First-principles data

formula & space group & method & result \\
\hline
NaTl3Ce2S6 & C2/m & r2SCAN+rVV10 & avg. Bader vol. (Na) 9.6 Å3; avg. Bader vol. (Tl) 29.8 Å3; avg. Bader vol. (Ce) 18.5 Å3; avg. Bader vol. (S) 30.2 Å3 \\
ZrGa$_{2}$Al & I-4m2, No. 119 & r2SCAN meta-GGA & ε$_{1}$ at 633 nm 13; ε″(633 nm) 17 \\
Sr9Sb3N2 & P-3m1 & r2SCAN+rVV10 & ε″ (interband, 3 eV) 8.8; ε″ (interband, 5 eV) 5.6 \\
Cs3K2AuBi2 & R-3m & r2SCAN+rVV10 & electron DOS effective mass 0.19 m_0; effective density of states in the conduction band at 300 K 2.1e+18 cm^-3; energy difference between the first and second conduction bands 0.85 eV; hole mass 1.3 m_0; hole density-of-states effective mass 3.2 m_0; effective density of states in the valence band at 300 K 1.4e+20 cm^-3 \\
Rh2AgB & R-3m & r2SCAN meta-GGA & ε″ (interband, 3 eV) 11; ε″ (interband, 5 eV) 6.5 \\
Zr$_{3}$Te$_{4}$ & C2/m, No. 12 & r2SCAN+rVV10 & ε″ (interband, 3 eV) 11; ε″ (interband, 5 eV) 10 \\
AgInGa$_{2}$ & C2/m, No. 12 & r2SCAN meta-GGA & unscreened plasma frequency 8.06 eV; root-mean-square Fermi velocity 12.4 ×10⁵ m/s; product of resistivity and mean free path 9.80 ×10⁻¹⁶ Ω m²; lowest plasma frequency ω$_{p}$ 7.26 eV; plasma frequency along the direction where it is highest 9.09 eV; ρλ product along the best axis 8.08 ×10⁻¹⁶ Ω m² \\
BaCu2Ge & Pmmn & r2SCAN meta-GGA & Ba 5d projected DOS at the Fermi level (states/eV per Ba atom) 0.53; Cu 3d projected DOS at the Fermi level (states/eV per Cu atom) 0.050; Ge 4s projected DOS at the Fermi level (states/eV per Ge atom) 0.015; Ge 4p projected DOS at the Fermi level (states/eV per Ge atom) 0.16 \\
Cs$_{2}$AgInAt$_{6}$ & Fm-3m, No. 225 & r2SCAN+rVV10 & ε″ (interband, 0.5 eV) 1.4; ε″ (interband, 0.75 eV) 3.2; ε″ (interband, 1 eV) 3.2; ε″ (interband, 1.25 eV) 3.3; ε″ (interband, 1.5 eV) 4.1; ε″ (interband, 2 eV) 2.3 \\
Nd$_{5}$Fe$_{2}$B$_{6}$ & R-3m, No. 166 & r2SCAN meta-GGA & Neel point ignoring 4f magnetism 103 K; mean-field ordering temperature excluding 4f moments 235 K; Curie–Weiss temperature excluding 4f moments -106 K; bandwidth of the spin-wave dispersion 173 meV; max. magnon speed 65 km s⁻¹; slowest spin-wave velocity v$_{sw}$ 18 km s⁻¹ \\
chromium carbodiimide & R-3c, No. 167 & HSE06 hybrid DFT & theoretical band gap E$_{g}$ 3.00 eV \\
SrCa$_{2}$PdPt$_{6}$B$_{2}$ & R-3m, No. 166 & r2SCAN meta-GGA & reflectivity at 450 nm 50 %; reflectivity at 550 nm 55 %; reflectivity at 633 nm 62 %; reflectivity at 650 nm 63 % \\
C$_{12}$H$_{18}$Br$_{6}$ & P-1, No. 2 & r2SCAN+rVV10 & C–H nearest-neighbor distance 1.09 Å; C–Br nearest-neighbor distance 1.97 Å \\
SrLaMnRuO$_{6}$ & Pc, No. 7 & r2SCAN+U & electron effective mass 2.70 m_0 \\
titanium monoxide & P-6m2, No. 187 & r2SCAN+U & avg. Bader vol. (Ti) 9.5 Å3; avg. Bader vol. (O) 9.8 Å3 \\
PtCr$_{2}$O$_{6}$ & Pnnm, No. 58 & HSE06 hybrid DFT & theoretical band gap E$_{g}$ 0.88 eV \\